MnPtSbO6 (space group Pc); r2SCAN+U; Curie temperature 59 K; mean field temperature 85 K; Curie Weiss temperature 85 K; magnon bandwidth 18 meV; spin wave stiffness 44 meV Å²; exchange stiffness 0.72 pJ/m
CrNiRhIr (space group Pmm2); r2SCAN; plasma frequency 5.90 eV; rms Fermi velocity 4.26 ×10⁵ m/s; resistivity times mean free path 6.58 ×10⁻¹⁶ Ω m²; lowest plasma frequency 5.42 eV; highest plasma frequency 6.65 eV; resistivity times mean free path along best axis 5.43 ×10⁻¹⁶ Ω m²
Y2Mn2C3 (space group C2/m); r2SCAN; shear modulus 76.2 GPa; Young's modulus 193 GPa; Poisson ratio 0.26; density 5.74 g/cm³; hydrostatic bulk modulus 134 GPa; universal anisotropy index 0.64
Sr3Ce2ZrAs6 (space group C2/m); r2SCAN+rVV10 shifted to the HSE06 gap; refractive index at long wavelengths 3.77; electronic permittivity 14.2; refractive index at 589 nm 3.03; birefringence at long wavelengths 0.496; birefringence at 589 nm 0.291; onset of direct absorption at 1 per μm 1.24 eV